First-principles data

* HfZr6In (Amm2): HSE06 theoretical E_gap 0.00 eV
* Mn₃Pt₅ (P4/mmm): LDA (remark: not the ground state) near-Fermi-level density of states (DOS, window half-width ≈ 0.2 eV) 1.067 states/eV per atom, spin polarisation in the vicinity of the Fermi level 25.27 %, maximum site-projected spin moment 3.518 Bohr magnetons